Crystal	Symmetry	Method	Remark	Magnetic moment per atom [μB per atom]
Mn3GeC	Pm-3m	r²SCAN	-	0.00
Ac1 Al1 F6	R-3, No. 148	r²SCAN+rVV10	-	0.00
BeInF3	Pbca	r²SCAN+rVV10	-	0.00
Ag3 Nb1 S4	P-43m, No. 215	r²SCAN+rVV10	-	0.00
B1 Pt3 Y1	P4mm, No. 99	r²SCAN	-	0.00
CuZnS2	P3m1	r²SCAN	-	0.00
RbLaV2O7	P63/mmc	r²SCAN	-	0.00
PtBe	Cmcm	GGA-PBE	-	0.00
B4 Be1 Ta1	P6/mmm, No. 191	GGA-PBE	-	0.00
Bi1 Pd2	I4/mmm, No. 139	r²SCAN	-	0.00
K2Ru3Rh3P5	I-4m2	r²SCAN+rVV10	-	0.00
Sn3 Ti4 V1	P-31m, No. 162	r²SCAN	-	0.09
cadmium sulfate (CdSO4)	I41/amd, No. 141	r²SCAN	-	0.00
thallium(I) orthoborate (Tl3BO3)	P63/m, No. 176	r²SCAN+rVV10	-	0.00
BiMg2VO6	Cmcm	r²SCAN	-	0.00
HfOsPt2	P-3m1	r²SCAN	-	0.00
Br1 Cl1 Nb2 O4	Pmn21, No. 31	r²SCAN+rVV10	-	0.00
Li1 Ru3 Sc4	P4/mmm, No. 123	r²SCAN	-	0.00
Rh1 Te4	P21/c, No. 14	r²SCAN	-	0.00
P1 S1 Sc1	Cmce, No. 64	r²SCAN	-	0.00
YLF (YLF)	-	r²SCAN+rVV10	-	0.00
Br1 Na3 O4 W1	P4/nmm, No. 129	r²SCAN	-	0.00
Ru1 Si1 Th1	P4/nmm, No. 129	GGA-PBE	-	0.04
La1 Mg1 Si1	Pnma, No. 62	r²SCAN	-	0.00
magnesium pyrovanadate (Mg2V2O7)	C2/m, No. 12	r²SCAN	-	0.00
S4 Sn1 Zr1	P-3m1, No. 164	r²SCAN+rVV10	-	0.00
Ba1 Be1 S2	C2/c, No. 15	r²SCAN+rVV10	-	0.00
Ca1 Se2 Tl2 Xe1	R-3m, No. 166	r²SCAN+rVV10	-	0.00
F4 Pb1 Sr1	P4/nmm, No. 129	r²SCAN+rVV10	-	0.00
Nb3SCl7	P3m1	r²SCAN+rVV10	-	0.00
NaScZrTe4	R3m	r²SCAN+rVV10	-	0.00
B1 C2 Sc1 Tm1	I4mm, No. 107	r²SCAN	4f moments left out	0.00